Calculated properties

Mg2Zr2Rh3 (R-3m) by r2SCAN -> mean Bader basin volume (Mg) 7.1 Å³, mean Bader basin volume (Zr) 14.5 Å³, mean Bader basin volume (Rh) 28.4 Å³
Zn17MnSc (R3m, #160) by r2SCAN -> mean Bader basin volume (Sc) 12.7 Å³, mean Bader basin volume (Mn) 15.8 Å³, mean Bader basin volume (Zn) 15.0 Å³
Mn2GeTe2F2 (P-4m2, #115) by r2SCAN -> mean Bader basin volume (Mn) 12.3 Å³, mean Bader basin volume (Ge) 23.5 Å³, mean Bader basin volume (Te) 34.9 Å³, mean Bader basin volume (F) 11.9 Å³
MnF4 (Cmce, #64) by r2SCAN+U+rVV10 -> mean Bader basin volume (Mn) 6.3 Å³, mean Bader basin volume (F) 12.4 Å³
CoCrAs2 (Pmn21, #31) by r2SCAN -> mean Bader basin volume (Cr) 10.4 Å³, mean Bader basin volume (Co) 11.4 Å³, mean Bader basin volume (As) 19.3 Å³
Ta2Hg3K2S8 (C2, #5) by r2SCAN+rVV10 -> mean Bader basin volume (K) 21.3 Å³, mean Bader basin volume (Hg) 24.7 Å³, mean Bader basin volume (Ta) 14.3 Å³, mean Bader basin volume (S) 31.3 Å³
Sn6Au4Ba (P-6m2, #187) by r2SCAN -> mean Bader basin volume (Ba) 27.1 Å³, mean Bader basin volume (Au) 26.5 Å³, mean Bader basin volume (Sn) 23.5 Å³
Yb2RbCsP2 (P4mm, #99) by r2SCAN+rVV10 -> mean Bader basin volume (Cs) 40.7 Å³, mean Bader basin volume (Rb) 31.5 Å³, mean Bader basin volume (Yb) 19.1 Å³, mean Bader basin volume (P) 42.4 Å³